DFT results

formula  symmetry  theory  ε2^inter(0.5 eV)  ε2^inter(0.75 eV)  ε2^inter(1 eV)  ε2^inter(1.25 eV)  ε2^inter(1.5 eV)  ε2^inter(2 eV)
scandium vanadium germanide (ScVGe)  No. 129  r2SCAN  21  19  21  28  27  21